Calculated properties

triclinic Mn₄NBr₅ [P1̄, no. 2]; r2SCAN+U+rVV10; theoretical density: 4.77 g/cm3; ΔE vs. competing phases: 88 meV/atom
orthorhombic NiF₄ [Cmce, no. 64]; r2SCAN+U (remark: the magnetic order is undecided); max. atomic moment: 0.70 μB; magnetization: 0.00 T; unsigned degree of spin polarisation at E_F: 0.0 %; energy of the lowest non-ferromagnetic order relative to the ferromagnetic state: -1 meV per magnetic atom
trigonal Er₂O₂Se [P3̄m1, no. 164]; DFT (PBE); E_f: -3.12 eV per atom
PbZnF6 [R-3]; r2SCAN+rVV10; calculated E_gap: 2.53 eV
hexagonal CdTe [P6₄22, no. 181]; r2SCAN+rVV10; theoretical density: 6.47 g/cm3; ΔE vs. competing phases: 72 meV/atom; cohesive energy of the solid: 2.36 eV per atom; vs expt.: CdTe (F-43m): density = 5.855 g/cm³, cohesive energy = 2.15 eV per atom
monoclinic Cs₂CoMoCl₆ [P2/c, no. 13]; r2SCAN+U+rVV10; calculated minimum direct band gap: 1.59 eV
trigonal SrZn₂SbAs [P3m1, no. 156]; DFT (r2SCAN); magnetic moment per atom: 0.00 Bohr magnetons per atom
hexagonal BaIn₂ [P6₃/mmc, no. 194]; DFT (r2SCAN); magnetic moment per atom: 0.00 Bohr magnetons per atom
NaNbN2 [P63/mmc]; derived from the RPA on formation and cohesion (on PBEsol's orbitals); random-phase approximation (RPA) formation energy E_f normalized per N atom: -1.60 eV
orthorhombic FeNiAs₂ [Pmma, no. 51]; DFT (r2SCAN); modulus of rigidity: 60 GPa; Young's modulus: 152 GPa
CsTaS3 [P212121]; r2SCAN with spin-orbit coupling; VB-edge spin splitting Δ_v from r2SCAN: 0.000 meV; α_R (VBM, r2SCAN): 0.01 eV Å; r2SCAN spin splitting at the conduction band minimum: 8 meV; r2SCAN Rashba coefficient α_R at the CBM: 0.15 eV Å; uniaxial spin fraction at the CB edge (r2SCAN): 91 %
hexagonal SrAlSi [P6₃/mmc, no. 194]; DFT (r2SCAN); E_f: -0.46 eV per atom
NaMn2CrO6 [Cm]; r2SCAN+rVV10; theoretical density: 3.95 g/cm3; ΔE vs. competing phases: 13 meV/atom; cohesive energy of the solid: 5.08 eV per atom
cubic Tm₂Tc₂O₇ [Fd3̄m, no. 227]; DFT (r2SCAN); E_f: -2.79 eV per atom
trigonal CaZn₂P₂ [P3̄m1, no. 164]; hybrid DFT (HSE06); calculated minimum direct band gap: 1.92 eV
tetragonal Ce₂MoTcSi₂ [P4̄m2, no. 115]; DFT (PBE); theoretical density: 7.04 g/cm3; ΔE vs. competing phases: 76 meV/atom; cohesive energy of the solid: 5.62 eV per atom; Fermi-level density of states: 1.92 per eV per atom
Fe2OCl4 [Cmc21]; r2SCAN+U+rVV10; calculated E_gap: 2.36 eV
monoclinic Rb₂SnI₆ [P2₁/c, no. 14]; hybrid DFT (HSE06); calculated minimum direct band gap: 1.37 eV
trigonal IrPt₈B [P3̄1m, no. 162]; DFT (PBE); E_f: 0.00 eV per atom
MnCo3 [P63/mmc]; DFT (r2SCAN); calculated E_gap: 0.00 eV
monoclinic PbSO₄ [C2/m, no. 12]; DFT (PBE); E_f: -1.40 eV per atom; vs expt.: PbSO4 (Pnma): formation enthalpy = -219.5 kcal/mol, or -1.5864 eV/atom (single crystal, 298 K)
tetragonal LaThSb [P4/nmm, no. 129]; r2SCAN+rVV10; E_f: -0.88 eV per atom
tetragonal BaCu₂Sb₂ [I4/mmm, no. 139]; DFT (r2SCAN); average volume per atom: 23.8 Å³ per atom
trigonal Ba₂FeO₃ [P3̄m1, no. 164]; r2SCAN+U (remark: the magnetic order is undecided); magnetic moment per atom: 0.67 Bohr magnetons per atom